Simulation summary

TiCrH (Amm2, No. 38) by GGA-PBEsol => DOS near EF (about ±0.2 eV) 0.769 states/eV per atom, average band velocity magnitude at EF 3.470 10⁵ m/s, VRH shear modulus G 73.35 GPa, aggregate Young's modulus Y (VRH) 193.7 GPa, ν (Hill average) 0.320, longitudinal wave velocity of the polycrystalline aggregate 6.955 km s⁻¹